Computed values

At the r²SCAN level, hydrogen interstitial (H_i) in a-In-Ga-Zn-O with In:Ga:Zn = 2:2:1 (model 4 (168 atoms/cell)) (remark: a learned potential made the glass; not checked against measurements; the RPA puts such levels lower in energy) shows an E_CBM − ε(+1/-1) for the lowest-energy site at each q (hydride only at q = -1) of -0.81 eV and a (+1/-1) charge transition level below the conduction band minimum, between the most stable site of each charge state of -0.26 eV. At the HISS level, the +2 charge state of the peroxide created when holes self-trap in amorphous 3:1:1 In-Ga-Zn oxide (on atoms no more than a few Å from an O site at the VB top that originally had 1.87 Å Zn–O, 1.92 Å Ga–O and 2.03 Å In–O bonds) (remark: a learned potential made the glass; not checked against measurements, and a related check on crystals missed; one site in one model) shows a (2+/0) CTL below the CBM of 1.51 eV and a (2+/0) CTL above the VBM of 1.38 eV.